ZrNbAl₄ [F4̄3m] (biaxially strained by +1% in the (001) plane) was studied in PET-OMat-S (machine-learned potential), where its strain energy E_s equals 2.728 meV per atom and its average in-plane normal stress (+ tensile, − compressive) equals 2.578 GPa.

Within r2SCAN+D3(BJ)-ATM, Ba₂CuO₂F [R3̄m] (biaxially strained by +1% in the (0001) plane) is found to have a calculated band gap E_g of 2.46 eV.

tau-manganese aluminum [P4/mmm] (ε_[100] = -0.5%, uniaxial) was studied in HSE06 (remark: doubtful; without LO-TO splitting), where its maximum zone-center phonon frequency (no LO-TO splitting) equals 268 1/cm.

HfTi2InB [P4/mmm] was studied in HSE06, where its lowest zone-center optical phonon frequency (negative if imaginary) equals 111.6 1/cm.

Within r²SCAN, MgSnF6 [R-3] (remark: without LO-TO splitting) is found to have a maximum zone-center phonon frequency (no LO-TO splitting) of 628 1/cm.

Within LDA, In2B2P3As [P-4m2] is found to have a density of states within about 0.2 eV of the Fermi energy of 0.153 states/eV per atom.

Cs₂PuCl₆ (dicesium hexachloroplutonate) [P3̄m1] (biaxially strained by +1.6% in the (112̄0) plane) was studied in PBEsol, where its largest local spin magnetic moment μ_spin equals 3.955 Bohr magnetons, its strain energy E_s equals 1.172 meV per atom and its average in-plane normal stress (+ tensile, − compressive) equals 0.357 GPa.

Mg₆PbO₈ [Fm3̄m] was studied in r²SCAN (remark: doubtful), where its harmonic mean of the directional hole effective masses equals 1.490 mₑ.